AlH3Cl adsorbed on the Mo(110) surface
functional: RPBE//rev-vdW-DF2
remark: the same calculation in rev-vdW-DF2 missed its lab check; a bond is so stretched that an adsorbate may be little more than its pieces; some starts fell apart, so it may be short-lived
formation energy (against Al(s), HCl(g) and H2(g)): -2.82 eV

CF3COOH adsorbed on bare NiSi(010), in the setting Pnma, whose b is the shortest axis, coverage 0.89 per nm², reacted: split into OH (on Si) and C2OF3 (on Ni and Si), 1 C-O bond opened
functional: r2SCAN+rVV10
remark: not checked against measurements; the thin slab distorts; the surface is metastable, as it has a lower form; other products may be lower
reactive adsorption energy from the gas (negative if exothermic): -3.32 eV

reaction C2H6* → 2 CH3* on Al-terminated θ-CuAl2(001)
functional: optB88-vdW//rev-vdW-DF2
remark: not checked against measurements
reaction energy (each species adsorbed separately): -0.23 eV

the reactant complex of the gas-phase ligand exchange MoO2Cl2 + SiH3N(CH3)2 → MoO2(N(CH3)2)Cl + SiH3Cl, singlet
functional: ωB97X-D3(BJ)
entropy at 298 K and 1 bar relative to the separated reactants: -197.2 J/(mol K)
total Hirshfeld charge on the first reactant's atoms: -0.20 e

O-doped puckered SnS monolayer, O on the S sublattice, free-standing
functional: r2SCAN+rVV10
remark: one charge is never the lowest in HSE06 (negative U); such values missed their lab check
transition level above valence band (0/-1): 2.04 eV
transition level below conduction band (0/-1): -0.17 eV
transition level relative to the vacuum level (0/-1): -2.91 eV

HF attack in water that cleaves the Si–O bond of Si(OH)3-OAs(OH)2 (a molecular model of arsenic-doped oxide), explicit solvation by 3 further H2O, 1 mol dm⁻³ etchant, by an associative mechanism
functional: B3LYP-D4/C-PCM
remark: this method missed its lab check
Gibbs energy rise at 25 °C (between the two points that set ωB97M-V's barrier): 46.0 kJ/mol

Si0.5Ge0.5(100)-(2×1), with one H on each dimer atom, etch step (*Ge)(*Si)SiF2 + HF(g) → (*Si)SiF3 + *GeH (HF breaking the Si-Ge back bond; once the site has reacted with 1 HF), at a site where one Si atom starts bonded to F at 1.60, F at 1.60, Si at 2.35, Ge at 2.38 Å, 1.22 nm² cell
functional: RPBE//r2SCAN+rVV10
remark: not checked against measurements; one random arrangement of the alloy
adsorption energy before reaction (negative if bound): 0.09 eV
reaction energy (from the separated reactants to the product): -0.52 eV

gas-phase dissociation SiMe3(nBu)⁺ → SiMe3⁺ + nBu
functional: ωB97M-V//ωB97X-D3(BJ)
remark: not checked against measurements
dissociation energy at 0 K: 1.21 eV

splitting of chemisorbed SiH2I into adsorbed SiH2 and an iodine adatom on Si-terminated NbSi2(10-12)
functional: rev-vdW-DF2
remark: not checked against measurements; a bond is so stretched that an adsorbate may be little more than its pieces
reaction energy (each species adsorbed separately): -0.51 eV

the reaction SiF2* → SiF* + F* on Ru(0001)
functional: r2SCAN+rVV10//rev-vdW-DF2
remark: not checked against measurements
reaction energy (each species adsorbed separately): 0.52 eV

otherwise H-covered Si(110), band of the Si-H stretch of SiH bonded to three Si (2 modes per cell) at the reacting site after the step Cl* + H* → HCl(g) (at two bonded surface atoms (Ge-Cl and Ge-H)), 1.3 nm² cell
functional: r2SCAN+rVV10
remark: the product may have lower forms
harmonic wavenumber (intensity-weighted mean): 2141 cm-1
anharmonic wavenumber (Morse estimate): 2061 cm-1
harmonic wavenumber with D in place of H: 1540 cm-1

amorphous Al2O3 with 7.2 OH per 100 Å² of surface, reaction O-H* + Mo(MeCp)(CO)2(NO) → O-Mo(CO)2(NO)* + MeCpH (Mo(MeCp)(CO)2(NO) = dicarbonyl(methylcyclopentadienyl)(nitrosyl)molybdenum) at a full inhibitor layer of acetic acid (bound by AcOH + OH* → C2H3O2* + H2O; 5.4 per nm²), 10 Pa gas pressure, 1.11 nm² cell
functional: transition-state theory on r2SCAN+rVV10
remark: not checked against measurements; one patch of a glass that a learned potential made; the reference layer relaxed to a lower form; the slab has a lower form; with estimated vibrations
log10 of the prefactor of the reaction from the adsorbed state in s⁻¹ (250 °C): 11.7
log10 of the rate constant of the reaction from the adsorbed state in s⁻¹ (250 °C): -16.1